With PET-MAD-S 1.6 (machine-learned potential), we obtain for Ge substituting for Pt in Pt3Al (space group Pm-3m) (1 in 24) a substitution energy E_sub of 0.20 eV.

Calculations on an Au dopant on a Pb site (Au_Pb) (site 2 of 2) in Pb2ZrTiO6 (PZT 50/50) (space group R3m, No. 160) (1 in 8) with hybrid DFT (HSE06) yield a substitution energy E_sub of 4.25 eV.